AgZn₂GaSe₄ in I4̄2m, tetragonal / r²SCAN / E_above_hull: 9 meV per atom / E_coh: 3.03 eV atom⁻¹ / ρ: 5.45 g/cm³
HgCd₃Te₄ in P4̄3m, cubic, Fe-for-Cd substitution (Fe_Cd), optimal growth conditions for forming the defect / r2SCAN+rVV10 with HSE06 band edges / defect formation energy of the +1 charge state for E_F at the valence band edge: 0.18 eV / defect formation energy of the 0 charge state for E_F at the valence band edge: 0.47 eV / defect formation energy of the -1 charge state for E_F at the valence band edge: 1.81 eV
RbZn₂(HPO₄)(PO₄) in P1̄, triclinic, (001) slab, terminated by H over O and PO, from the bulk band edges / r²SCAN / conduction band minimum below the vacuum level: 1.55 eV
In0.104Ga0.896Se in P-6m2, random alloy / HSE06 / theoretical SOC-corrected band gap: 1.73 eV / theoretical band gap bowing parameter: 0.29 eV
AgPtAsS₂ in Cmc2₁, orthorhombic, (001) slab, terminated by As over AgPt, from the bulk band edges / r²SCAN / conduction band minimum below the vacuum level: 4.75 eV
La₂Ni₂In in Pbam, orthorhombic, (010) slab, terminated by La over Ni / r²SCAN / E_vac − E_F: 2.56 eV
Hg₂Cd₃SeS₄ in I4̄m2, tetragonal, Cd vacancy migration, ion charge: 2, path: the easiest / HSE06 on a learned potential's paths / diffusion barrier: 0.93 eV
Ga₂₇As₂₆N in P1, triclinic, H in an interstitial position (Hᵢ) / DD-RSH-CAM / transition level ε(1+/0) measured from the VBM: 1.05 eV / transition level ε(1+/0) measured down from the CBM: 0.13 eV
CaSnSiO5 in C2/c, (110) surface, ending in O over CaSiO / r²SCAN / shift of the outer O atoms toward the vacuum, relative to the slab midplane: -0.54 angstrom
wurtzite aluminum nitride in P6₃mc, hexagonal, Y-for-Al substitution neighboring an O-for-N substitution (Y_Al–O_N) / r²SCAN / lowest energy found relative to the nearest-neighbour configuration for defects 3.08 Å apart in charge state +1: 0.79 eV / lowest energy found relative to the nearest-neighbour configuration for defects 3.64 Å apart in charge state +1: 0.60 eV / lowest energy found relative to the nearest-neighbour configuration for defects 4.37 Å apart in charge state +1: 0.53 eV
monoclinic zirconium dioxide, Y-for-Zr substitution neighboring a La-for-Zr substitution (Y_Zr–La_Zr) / PBE0 (remark: the host may rearrange around La_Zr–Y_Zr(+1); the host may rearrange around La_Zr(+1)) / binding energy of the complex ((La_Zr-Y_Zr)• formed from La_Zr• + Y_Zr×, positive = bound): 0.92 eV
Ca₃InP₃ in Pnma, orthorhombic, single Ca ↔ In site swap, charge: 0 / r²SCAN / energy cost of swapping two nearby atoms: 1.33 eV
Magnéli phase V5O9 in P-1 / r²SCAN / ΔE_f: -2.67 eV atom⁻¹; vs measured: formation enthalpy = -3380.4 kJ/mol, or -2.5025 eV/atom (298 K)
AgGaTeSe in Cc, monoclinic / r2SCAN+rVV10 / theoretical min. direct gap: 0.78 eV / theoretical SOC-corrected band gap: 0.69 eV
CaNbO3 in R3c, (01-12) surface, ending in O over Nb / r²SCAN / E_vac − E_F: 1.94 eV
MgZnCoF₆ in P3̄1c, trigonal, (112̄0) slab, terminated by 3 F over MgZnCo, from the bulk band edges / HSE06 / valence band maximum below the vacuum level: 8.24 eV